DFT results

Within r2SCAN+rVV10, one He atom in amorphous Al2O3 (at one cell's bottleneck, in a ring of 5 Al and 5 O atoms, centred 1.58 Å from the nearest atom of the undisturbed glass, closest contact He to Al 1.74 Å, at the transition state) (remark: a learned potential made the glass; bonds of the glass change) is found to have a harmonic wavenumber ν̃ of the highest-frequency guest mode in a rigid glass matrix of 970 cm⁻¹ and a 2nd highest harmonic normal-mode frequency of the gas species with the glass network fixed of 550 cm⁻¹.
Within r2SCAN+rVV10, one Xe atom in a-SiOC (9 at.% C, H-free, Si₄₂C₁₀O₆₄ supercell) (transition state for passage through the bottleneck of one cell (ring of 12 Si, 1 C and 11 O), centred 2.75 Å from the nearest atom of the undeformed glass, tightest contact Xe to O at 2.95 Å) (remark: the glass is a bond-switching model; the top is approximate, as no saddle converged) is found to have a harmonic wavenumber ν̃ of the highest-frequency guest mode in a rigid glass matrix of 110 cm⁻¹ and a 2nd highest harmonic normal-mode frequency of the gas species with the glass network fixed of 60 cm⁻¹.
Within r2SCAN+rVV10, one NH3 molecule in amorphous SiBCN with 8% H (modelled as Si28B24N54C8H10) (at one cell's lowest site, centred 1.95 Å from the nearest atom of the undisturbed glass, closest contact N to B 1.61 Å, at rest) (remark: the glass is a bond-switching model; for the intact gas, which may also react with the glass) is found to have a 7th highest harmonic frequency from the guest-only partial Hessian of 960 cm⁻¹, a 8th highest harmonic frequency from the guest-only partial Hessian of 900 cm⁻¹, a 9th highest harmonic frequency from the guest-only partial Hessian of 540 cm⁻¹, a 10th highest harmonic frequency from the guest-only partial Hessian of 480 cm⁻¹, a 11th highest harmonic frequency from the guest-only partial Hessian of 360 cm⁻¹ and a 12th highest harmonic frequency from the guest-only partial Hessian of 270 cm⁻¹.
One He atom in HfO₂ (amorphous) (at the TS in the bottleneck ring (4 Hf, 4 O) of one supercell, centered 1.2 Å from the nearest atom of the undistorted network, nearest contact 2.06 Å (He–Hf)) was studied in r2SCAN+rVV10 (remark: a learned potential made the glass; bonds of the glass change), where its harmonic wavenumber ν̃ of the highest-frequency guest mode in a rigid glass matrix equals 750 cm⁻¹ and its 2nd highest harmonic normal-mode frequency of the gas species with the glass network fixed equals 480 cm⁻¹.
Within r2SCAN+rVV10, one Ar atom in Si₂N₂O (amorphous) (at rest in the lowest-energy site of one cell, centered 3.21 Å from the nearest atom of the pristine glass, shortest contact Ar–O 3.23 Å) (remark: a learned potential made the glass) is found to have a harmonic wavenumber ν̃ of the highest-frequency guest mode in a rigid glass matrix of 100 cm⁻¹, a 2nd highest harmonic normal-mode frequency of the gas species with the glass network fixed of 60 cm⁻¹ and a harmonic wavenumber ν̃ of the 3rd highest guest mode in a rigid glass matrix of 50 cm⁻¹.
One Ar atom in amorphous Al2SiO5 (at one cell's bottleneck, in a ring of 4 Al, 2 Si and 6 O atoms, centred 1.58 Å from the nearest atom of the undisturbed glass, closest contact Ar to O 2.51 Å, at the transition state) was studied in r2SCAN+rVV10 (remark: a learned potential made the glass; bonds of the glass change), where its harmonic wavenumber ν̃ of the highest-frequency guest mode in a rigid glass matrix equals 320 cm⁻¹ and its 2nd highest harmonic normal-mode frequency of the gas species with the glass network fixed equals 250 cm⁻¹.
Within r2SCAN+rVV10, one NH3 molecule in hydrogenated a-SiC containing 42 atom % H (Si₄₀C₄₄H₆₀ supercell) (site of lowest insertion energy in one supercell, nearest atom of the unperturbed glass 2.8 Å from its center, tightest contact H–H 2.36 Å, thermal motion neglected) (remark: the glass is a bond-switching model) is found to have a harmonic wavenumber ν̃ of the highest-frequency guest mode in a rigid glass matrix of 3540 cm⁻¹, a 2nd highest harmonic normal-mode frequency of the gas species with the glass network fixed of 3530 cm⁻¹, a harmonic wavenumber ν̃ of the 3rd highest guest mode in a rigid glass matrix of 3420 cm⁻¹, a 4th highest harmonic frequency from the guest-only partial Hessian of 1640 cm⁻¹, a 5th highest harmonic frequency from the guest-only partial Hessian of 1630 cm⁻¹ and a 6th highest harmonic frequency from the guest-only partial Hessian of 1060 cm⁻¹.
Within r2SCAN+rVV10, one H2O molecule in amorphous SiO_x (x = 1.75) in a supercell of composition Si₄₀O₇₀ (at the transition state in the bottleneck of one simulation cell, within a ring of 8 Si and 7 O, centered 2.43 Å from the nearest atom of the unperturbed glass, shortest contact H···O 1.85 Å) (remark: the glass is a bond-switching model) is found to have a 7th highest harmonic frequency from the guest-only partial Hessian of 270 cm⁻¹ and a 8th highest harmonic frequency from the guest-only partial Hessian of 160 cm⁻¹.
One H2O molecule in Ta₂O₅ (amorphous) (at rest in the lowest-energy site of one cell, centered 1.84 Å from the nearest atom of the pristine glass, shortest contact H–O 1.55 Å) was studied in r2SCAN+rVV10 (remark: a learned potential made the glass; bonds of the glass change; for the intact gas, which may also react with the glass), where its 7th highest harmonic frequency from the guest-only partial Hessian equals 410 cm⁻¹, its 8th highest harmonic frequency from the guest-only partial Hessian equals 360 cm⁻¹ and its 9th highest harmonic frequency from the guest-only partial Hessian equals 220 cm⁻¹.
Within r2SCAN+rVV10, one Kr atom in a-C:H with 36 at.% H (modeled as C₉₆H₅₄) (at rest in the lowest-energy site of one cell, centered 2.38 Å from the nearest atom of the pristine glass, shortest contact Kr–H 2.60 Å) (remark: the glass is a bond-switching model) is found to have a harmonic wavenumber ν̃ of the highest-frequency guest mode in a rigid glass matrix of 120 cm⁻¹, a 2nd highest harmonic normal-mode frequency of the gas species with the glass network fixed of 90 cm⁻¹ and a harmonic wavenumber ν̃ of the 3rd highest guest mode in a rigid glass matrix of 40 cm⁻¹.
Within r2SCAN+rVV10, one NH3 molecule in SiO₂ (amorphous) (at rest in the lowest-energy site of one cell, centered 2.28 Å from the nearest atom of the pristine glass, shortest contact N–Si 2.03 Å) (remark: a learned potential made the glass) is found to have a harmonic wavenumber ν̃ of the highest-frequency guest mode in a rigid glass matrix of 3530 cm⁻¹, a 2nd highest harmonic normal-mode frequency of the gas species with the glass network fixed of 3510 cm⁻¹, a harmonic wavenumber ν̃ of the 3rd highest guest mode in a rigid glass matrix of 3400 cm⁻¹, a 4th highest harmonic frequency from the guest-only partial Hessian of 1640 cm⁻¹, a 5th highest harmonic frequency from the guest-only partial Hessian of 1620 cm⁻¹ and a 6th highest harmonic frequency from the guest-only partial Hessian of 1290 cm⁻¹.
One triplet O2 molecule in amorphous SiOCN with 11% H (modelled as Si40O40N18C10H14) (at one cell's bottleneck, in a ring of 10 Si, 4 C and 6 O atoms, centred 1.34 Å from the nearest atom of the undisturbed glass, closest contact O to H 2.14 Å, at the transition state) was studied in r2SCAN+rVV10 (remark: the glass is a bond-switching model; the search can miss sites where the gas takes an electron or reacts; the barrier is only a lower bound for its path), where its harmonic wavenumber ν̃ of the highest-frequency guest mode in a rigid glass matrix equals 1610 cm⁻¹, its 2nd highest harmonic normal-mode frequency of the gas species with the glass network fixed equals 230 cm⁻¹, its harmonic wavenumber ν̃ of the 3rd highest guest mode in a rigid glass matrix equals 190 cm⁻¹, its 4th highest harmonic frequency from the guest-only partial Hessian equals 150 cm⁻¹ and its 5th highest harmonic frequency from the guest-only partial Hessian equals 140 cm⁻¹.
One NH3 molecule in H₁₂Si₁₀₈ model of a-Si:H with 10% H (site of lowest insertion energy in one supercell, nearest atom of the unperturbed glass 2.58 Å from its center, tightest contact H–H 1.88 Å, thermal motion neglected) was studied in r2SCAN+rVV10 (remark: a learned potential made the glass; bonds of the glass change), where its 7th highest harmonic frequency from the guest-only partial Hessian equals 760 cm⁻¹, its 8th highest harmonic frequency from the guest-only partial Hessian equals 740 cm⁻¹, its 9th highest harmonic frequency from the guest-only partial Hessian equals 420 cm⁻¹, its 10th highest harmonic frequency from the guest-only partial Hessian equals 180 cm⁻¹, its 11th highest harmonic frequency from the guest-only partial Hessian equals 150 cm⁻¹ and its 12th highest harmonic frequency from the guest-only partial Hessian equals 130 cm⁻¹.
One Kr atom in phosphosilicate glass (P/Si molar ratio 0.125, simulated as Si₃₂P₄O₇₄) (at rest in the lowest-energy site of one cell, centered 3.08 Å from the nearest atom of the pristine glass, shortest contact Kr–O 3.18 Å) was studied in r2SCAN+rVV10 (remark: the glass is a bond-switching model), where its harmonic wavenumber ν̃ of the highest-frequency guest mode in a rigid glass matrix equals 80 cm⁻¹, its 2nd highest harmonic normal-mode frequency of the gas species with the glass network fixed equals 60 cm⁻¹ and its harmonic wavenumber ν̃ of the 3rd highest guest mode in a rigid glass matrix equals 30 cm⁻¹.
Within r2SCAN+rVV10, one Xe atom in amorphous hydrogenated silicon carbonitride (a-SiCN:H) containing 21 at.% hydrogen (Si₄₆N₃₂C₂₆H₂₈ model) (at rest in the lowest-energy site of one cell, centered 2.35 Å from the nearest atom of the pristine glass, shortest contact Xe–H 2.54 Å) (remark: the glass is a bond-switching model) is found to have a harmonic wavenumber ν̃ of the highest-frequency guest mode in a rigid glass matrix of 100 cm⁻¹, a 2nd highest harmonic normal-mode frequency of the gas species with the glass network fixed of 70 cm⁻¹ and a harmonic wavenumber ν̃ of the 3rd highest guest mode in a rigid glass matrix of 30 cm⁻¹.
One Ar atom in borosilicate glass with four B to 15 Si (modelled as Si30B8O72) (at one cell's lowest site, centred 3.22 Å from the nearest atom of the undisturbed glass, closest contact Ar to O 3.27 Å, at rest) was studied in r2SCAN+rVV10 (remark: the glass is a bond-switching model), where its harmonic wavenumber ν̃ of the highest-frequency guest mode in a rigid glass matrix equals 80 cm⁻¹, its 2nd highest harmonic normal-mode frequency of the gas species with the glass network fixed equals 70 cm⁻¹ and its harmonic wavenumber ν̃ of the 3rd highest guest mode in a rigid glass matrix equals 40 cm⁻¹.
Within r2SCAN+rVV10, one H2O molecule in Si₂₇C₁₈O₄₅H₅₄ model of organosilicate glass (SiCOH) with a methyl-to-silicon ratio of 2:3 (at rest in the lowest-energy site of one cell, centered 2.75 Å from the nearest atom of the pristine glass, shortest contact H–O 2.10 Å) (remark: the glass is a bond-switching model) is found to have a harmonic wavenumber ν̃ of the highest-frequency guest mode in a rigid glass matrix of 3830 cm⁻¹, a 2nd highest harmonic normal-mode frequency of the gas species with the glass network fixed of 3700 cm⁻¹, a harmonic wavenumber ν̃ of the 3rd highest guest mode in a rigid glass matrix of 1610 cm⁻¹, a 4th highest harmonic frequency from the guest-only partial Hessian of 440 cm⁻¹, a 5th highest harmonic frequency from the guest-only partial Hessian of 280 cm⁻¹ and a 6th highest harmonic frequency from the guest-only partial Hessian of 250 cm⁻¹.
Within r2SCAN+rVV10, one CO2 molecule in amorphous carbon-doped silicon oxide (SiCOH) with a methyl/Si molar ratio of one third (represented by Si₃₀C₁₀O₅₅H₃₀) (at rest in the lowest-energy site of one cell, centered 2.87 Å from the nearest atom of the pristine glass, shortest contact O–H 2.83 Å) (remark: the glass is a bond-switching model) is found to have a harmonic wavenumber ν̃ of the highest-frequency guest mode in a rigid glass matrix of 2410 cm⁻¹, a 2nd highest harmonic normal-mode frequency of the gas species with the glass network fixed of 1350 cm⁻¹, a harmonic wavenumber ν̃ of the 3rd highest guest mode in a rigid glass matrix of 650 cm⁻¹, a 4th highest harmonic frequency from the guest-only partial Hessian of 630 cm⁻¹, a 5th highest harmonic frequency from the guest-only partial Hessian of 130 cm⁻¹ and a 6th highest harmonic frequency from the guest-only partial Hessian of 80 cm⁻¹.
Within r2SCAN+rVV10, one HCl molecule in borophosphosilicate glass with three B and two P to 14 Si (modelled as Si28B6P4O75) (at one cell's bottleneck, in a ring of 8 Si, 2 B, 1 P and 11 O atoms, centred 1.31 Å from the nearest atom of the undisturbed glass, closest contact H to O 2.19 Å, at the transition state) (remark: the glass is a bond-switching model; for the intact gas, which may also react with the glass) is found to have a harmonic wavenumber ν̃ of the highest-frequency guest mode in a rigid glass matrix of 2850 cm⁻¹, a 2nd highest harmonic normal-mode frequency of the gas species with the glass network fixed of 490 cm⁻¹, a harmonic wavenumber ν̃ of the 3rd highest guest mode in a rigid glass matrix of 350 cm⁻¹, a 4th highest harmonic frequency from the guest-only partial Hessian of 210 cm⁻¹ and a 5th highest harmonic frequency from the guest-only partial Hessian of 110 cm⁻¹.
Within r2SCAN+rVV10, one Ne atom in sp²-bonded amorphous phase of BN (at the transition state in the bottleneck of one simulation cell, within a ring of 7 B and 7 N, centered 2.01 Å from the nearest atom of the unperturbed glass, shortest contact Ne···N 2.27 Å) (remark: the glass is a bond-switching model) is found to have a harmonic wavenumber ν̃ of the highest-frequency guest mode in a rigid glass matrix of 440 cm⁻¹ and a 2nd highest harmonic normal-mode frequency of the gas species with the glass network fixed of 250 cm⁻¹.
Within r2SCAN+rVV10, one triplet O2 molecule in amorphous hydrogenated silicon carbonitride (a-SiCN:H) containing 39 at.% hydrogen (Si₃₆N₂₂C₂₈H₅₄ model) (migration saddle point at a single cell's bottleneck, within a ring of 13 Si, 10 C and 3 N, nearest atom of the unperturbed glass 1.84 Å from the center, O–H the shortest contact at 2.18 Å) (remark: the glass is a bond-switching model; the search can miss sites where the gas takes an electron or reacts) is found to have a harmonic wavenumber ν̃ of the highest-frequency guest mode in a rigid glass matrix of 1620 cm⁻¹, a 2nd highest harmonic normal-mode frequency of the gas species with the glass network fixed of 200 cm⁻¹, a harmonic wavenumber ν̃ of the 3rd highest guest mode in a rigid glass matrix of 190 cm⁻¹, a 4th highest harmonic frequency from the guest-only partial Hessian of 140 cm⁻¹ and a 5th highest harmonic frequency from the guest-only partial Hessian of 120 cm⁻¹.
One N2 molecule in Si₃₆O₇₅H₆ model of amorphous SiO₂ with a 1:6 OH-to-Si ratio (TS structure at one cell's bottleneck, ring: 7 Si and 7 O, center to nearest atom of undisturbed glass: 2.06 Å, shortest contact: N–H 2.26 Å) was studied in r2SCAN+rVV10 (remark: the glass is a bond-switching model), where its harmonic wavenumber ν̃ of the highest-frequency guest mode in a rigid glass matrix equals 2470 cm⁻¹, its 2nd highest harmonic normal-mode frequency of the gas species with the glass network fixed equals 330 cm⁻¹, its harmonic wavenumber ν̃ of the 3rd highest guest mode in a rigid glass matrix equals 300 cm⁻¹, its 4th highest harmonic frequency from the guest-only partial Hessian equals 220 cm⁻¹ and its 5th highest harmonic frequency from the guest-only partial Hessian equals 200 cm⁻¹.
One N2 molecule in ZrO₂ (amorphous) (at rest in the lowest-energy site of one cell, centered 2.06 Å from the nearest atom of the pristine glass, shortest contact N–O 2.41 Å) was studied in r2SCAN+rVV10 (remark: a learned potential made the glass; bonds of the glass change; for the intact gas, which may also react with the glass), where its harmonic wavenumber ν̃ of the highest-frequency guest mode in a rigid glass matrix equals 2450 cm⁻¹, its 2nd highest harmonic normal-mode frequency of the gas species with the glass network fixed equals 330 cm⁻¹, its harmonic wavenumber ν̃ of the 3rd highest guest mode in a rigid glass matrix equals 290 cm⁻¹, its 4th highest harmonic frequency from the guest-only partial Hessian equals 250 cm⁻¹, its 5th highest harmonic frequency from the guest-only partial Hessian equals 210 cm⁻¹ and its 6th highest harmonic frequency from the guest-only partial Hessian equals 170 cm⁻¹.
Within r2SCAN+rVV10, one Kr atom in Si₄O₅N₂ (amorphous) (transition state for passage through the bottleneck of one cell (ring of 7 Si, 3 N and 4 O), centred 2.1 Å from the nearest atom of the undeformed glass, tightest contact Kr to O at 2.56 Å) (remark: a learned potential made the glass) is found to have a harmonic wavenumber ν̃ of the highest-frequency guest mode in a rigid glass matrix of 240 cm⁻¹ and a 2nd highest harmonic normal-mode frequency of the gas species with the glass network fixed of 140 cm⁻¹.